DFT results

monoclinic VReSb4 (vanadium rhenium antimonide) (space group Cm, #8) / DFT (r2SCAN) (remark: without LO-TO splitting) / highest zone-center phonon frequency 272 cm-1
orthorhombic Sc-Ag-Cu compound Sc2AgCu (space group Cmcm, #63) / PET-OMat-S (machine-learned potential) / formation energy -0.26 eV/atom
trigonal Al-V-W compound AlVW (space group P3m1, #156) / DFT (PBEsol) / elastic Debye temperature 410.1 K
cubic In-Y-Sc-Al compound InYScAl (space group F-43m, #216) / SevenNet-0 (machine-learned potential) / bulk modulus 71 GPa
orthorhombic NbRb2SeI2Br3 (space group Fmm2, #42) / hybrid DFT (HSE06) / calculated band gap 1.85 eV
tetragonal K2PF5 (space group I4mm, #107) / SevenNet-l3i5 (machine-learned potential) / bulk modulus 20 GPa
SrCaAg2 (space group P4/mmm) / PET-OMAD-S (machine-learned potential) (remark: without LO-TO splitting) / highest zone-center phonon frequency 174 cm-1
orthorhombic CsPH2 (space group Imm2, #44) / hybrid DFT (HSE06) / volume 27.3 Å³/atom
HgCN2 (space group P21/c), +3% biaxial strain in the (010) plane, other dimensions held / CAM-B3LYP / calculated band gap 6.25 eV
Ge7Si3 (space group R3m) / DFT (r2SCAN) (remark: without LO-TO splitting) / highest zone-center phonon frequency 473 cm-1
Sc2ZrN (space group Immm) / DFT (PBEsol) (remark: without LO-TO splitting) / highest zone-center phonon frequency 508 cm-1
rhombohedral KLi2As (potassium lithium arsenide) (space group R3m, #160) / DFT (PBEsol) (remark: doubtful: the gap is so narrow that the bands may be inverted) / mean electron effective mass 0.14 m_e